IrIn4S2 in C2/m | r²SCAN+rVV10 | ε2 at 3 eV excluding the intraband (Drude) term: 11 | ε2 at 5 eV excluding the intraband (Drude) term: 9.8
AlZnMg14 in Amm2 | r²SCAN | ε2 at 0.5 eV excluding the intraband (Drude) term: 158 | ε2 at 0.75 eV excluding the intraband (Drude) term: 129 | ε2 at 1 eV excluding the intraband (Drude) term: 77 | ε2 at 1.25 eV excluding the intraband (Drude) term: 51 | ε2 at 1.5 eV excluding the intraband (Drude) term: 28 | ε2 at 2 eV excluding the intraband (Drude) term: 10